Simulation summary

At the vdW-DF-cx level, ZnFe2CrO6 [R3, no. 146] shows a density of states within about 0.2 eV of the Fermi energy of 0.558 states/eV per atom, a spin polarization near the Fermi level of -96.95 % and a max. atomic spin moment ms of 3.598 μB. At the DFT (PBEsol) level, Ca2Co3NiSi4 [C222] (on the lattice of Yb2Co3NiSi4) (remark: doubtful) shows a density of states within about 0.2 eV of the Fermi energy of 0.519 states/eV per atom. According to DFT (r2SCAN), beta′-TaRu (-0.75% uniaxial strain along [001]) has a density of states within about 0.2 eV of the Fermi energy of 0.929 states/eV per atom, an average vF of 5.038 10⁵ m/s, a strain energy of 0.770 meV/atom and a longitudinal stress in uniaxial tension (+) or compression (−) of -1.806 GPa. According to optB88-vdW, Ti3Mo2Al [P4/mmm, no. 123] (at 12 GPa) has a density of states within about 0.2 eV of the Fermi energy of 1.024 states/eV per atom. At the DFT (LDA) level, CdNi5 [P-62m, no. 189] shows a density of states within about 0.2 eV of the Fermi energy of 1.521 states/eV per atom, a spin polarization near the Fermi level of -67.25 %, a max. atomic spin moment ms of 0.515 μB, a MAE (positive for easy axis) of 0.002 meV/atom, a MAE per unit volume (positive for easy-axis anisotropy) of 0.023 MJ/m³ and an orbital magnetic moment of the most magnetic element of 0.041 μB. According to DFT (LDA), Sc3CuO [P4/mbm, no. 127] has a density of states within about 0.2 eV of the Fermi energy of 0.753 states/eV per atom, a polycrystalline shear modulus in the Voigt-Reuss-Hill approximation of 69.81 GPa, a Young's modulus (Voigt–Reuss–Hill average) of 176.3 GPa, an elastic modulus C11 of 220.5 GPa, an elastic modulus C12 of 75.26 GPa and an elastic modulus C13 of 74.29 GPa. At the v2-sregTM level, Co2Ga2Se5 [P-3m1, no. 164] (at 1.5 GPa) (remark: doubtful) shows a density of states within about 0.2 eV of the Fermi energy of 0.236 states/eV per atom. According to MGGAC, Ti2Pb [Cmcm, no. 63] has a density of states within about 0.2 eV of the Fermi energy of 1.133 states/eV per atom. According to PBEsol+SOC, CoB [P-6m2] has a density of states within about 0.2 eV of the Fermi energy of 0.420 states/eV per atom. At the DFT (LDA) level, L12 FePt3 [Pm-3m] (+0.8% biaxial strain in the (001) plane) (remark: not the ground state) shows a density of states within about 0.2 eV of the Fermi energy of 1.289 states/eV per atom, an average vF of 2.974 10⁵ m/s, a spin polarization near the Fermi level of -41.46 %, a max. atomic spin moment ms of 2.998 μB, an orbital magnetic moment of the most magnetic element of 0.113 μB and a strain energy of 1.685 meV/atom. Measurements on unstrained FePt3 (Cu3Au type, Pm-3m) find an ordered moment of 3.3 μB (for Fe, 0 K, saturation moment). According to DFT (PBEsol), CaTcF6 [R-3, no. 148] (remark: doubtful: the average over energy may be far from the value at the Fermi level itself, and can even change the other way) has a density of states within about 0.2 eV of the Fermi energy of 1.878 states/eV per atom. At the HISS level, Nb2Ti3V4 [P-3m1, no. 164] (+2% biaxial strain in the (0001) plane) shows a density of states within about 0.2 eV of the Fermi energy of 0.517 states/eV per atom, a strain energy of 13.46 meV/atom and a mean biaxial stress (tension positive) of 6.656 GPa. According to mBEEF, VGaS2 [R-3m, no. 166] has a density of states within about 0.2 eV of the Fermi energy of 0.522 states/eV per atom and an average vF of 4.462 10⁵ m/s. According to HISS, NiAgPd2In2 [P3m1, no. 156] has a density of states within about 0.2 eV of the Fermi energy of 0.301 states/eV per atom. At the GAM level, Fe3NiSi4 [R3, no. 146] shows a density of states within about 0.2 eV of the Fermi energy of 0.552 states/eV per atom, a spin polarization near the Fermi level of -63.08 % and a max. atomic spin moment ms of 0.842 μB. According to DFT (PBEsol), ZrNb2Si3Ge3 [C2, no. 5] has a density of states within about 0.2 eV of the Fermi energy of 0.237 states/eV per atom. According to rVV10, Zr3Se2Te4 [P-3m1, no. 164] (-2.25% biaxial strain in the (0001) plane, other dimensions held) has a density of states within about 0.2 eV of the Fermi energy of 0.321 states/eV per atom, a strain energy of 8.661 meV/atom and a mean biaxial stress (tension positive) of -2.203 GPa. According to r2SCAN-L, Nb2SnSe6 [C2/m, no. 12] has a density of states within about 0.2 eV of the Fermi energy of 0.505 states/eV per atom. At the GFN1-xTB (tight binding) level, 1T-NbS2 [P-3m1, no. 164] shows a density of states within about 0.2 eV of the Fermi energy of 1.106 states/eV per atom, an average vF of 2.082 10⁵ m/s, a polycrystalline shear modulus in the Voigt-Reuss-Hill approximation of 32.76 GPa, a Young's modulus (Voigt–Reuss–Hill average) of 86.44 GPa, an E − E(R3m) of 18.53 meV/atom and a Poisson's ratio from the Hill-averaged bulk and shear moduli of 0.319. According to DFT (PBEsol), Bi2RuAlO6 [R-3, no. 148] (+1.5% biaxial strain in the (0001) plane) has a density of states within about 0.2 eV of the Fermi energy of 0.447 states/eV per atom, a spin polarization near the Fermi level of -88.12 %, a max. atomic spin moment ms of 0.726 μB, a strain energy of 5.960 meV/atom and a mean biaxial stress (tension positive) of 5.727 GPa. At the DFT (PBEsol) level, Os6BSi2 [P-62m, no. 189] shows a density of states within about 0.2 eV of the Fermi energy of 0.623 states/eV per atom. At the DFT (PBEsol) level, TiVMoN3 [P3m1, no. 156] (remark: doubtful) shows a density of states within about 0.2 eV of the Fermi energy of 0.511 states/eV per atom. At the DFT (PBEsol) level, MgSc2N [P63/mmc] shows a density of states within about 0.2 eV of the Fermi energy of 0.979 states/eV per atom. According to HISS, UCo4Sn [F-43m] has a density of states within about 0.2 eV of the Fermi energy of 0.471 states/eV per atom. According to DFT (PBEsol), CuZr2Sb3 [P-4m2, no. 115] (+1% biaxial strain in the (001) plane) has a density of states within about 0.2 eV of the Fermi energy of 0.573 states/eV per atom, a strain energy of 2.021 meV/atom and a mean biaxial stress (tension positive) of 1.639 GPa. According to LAK, Sc4GaC2Pb [P-6m2, no. 187] has a density of states within about 0.2 eV of the Fermi energy of 0.172 states/eV per atom. At the HSE06+D3(BJ) level, Hf3SSeTe4 [P3m1, no. 156] (+1.6% biaxial strain in the (0001) plane, other dimensions held) shows a density of states within about 0.2 eV of the Fermi energy of 0.060 states/eV per atom. According to DFT (LDA), CaScAg2Ge2 [P-3m1] has a density of states within about 0.2 eV of the Fermi energy of 0.418 states/eV per atom. At the DFT (PBEsol) level, Fe7RhNi2 [P3m1, no. 156] (remark: doubtful) shows a density of states within about 0.2 eV of the Fermi energy of 1.238 states/eV per atom, a spin polarization near the Fermi level of -12.22 % and a max. atomic spin moment ms of 2.450 μB. At the DFT (r2SCAN) level, Co2Pt2PdNi [P4mm, no. 99] (-1.5% biaxial strain in the (001) plane) shows a density of states within about 0.2 eV of the Fermi energy of 0.874 states/eV per atom, a spin polarization near the Fermi level of -66.16 % and a max. atomic spin moment ms of 2.195 μB. At the DFT (PBEsol) level, MoFeIr2 [Pmmm, no. 47] (remark: not the ground state) shows a density of states within about 0.2 eV of the Fermi energy of 0.777 states/eV per atom, an average vF of 4.172 10⁵ m/s, a spin polarization near the Fermi level of 3.50 %, a polycrystalline shear modulus in the Voigt-Reuss-Hill approximation of 165.1 GPa, a Young's modulus (Voigt–Reuss–Hill average) of 419.2 GPa and a max. atomic spin moment ms of 2.370 μB. According to LDA+U, GdSc2ZnN [P4/mmm] (at 10 GPa) has a density of states within about 0.2 eV of the Fermi energy of 0.716 states/eV per atom, a spin polarization near the Fermi level of -17.34 % and a max. atomic spin moment ms of 6.955 μB.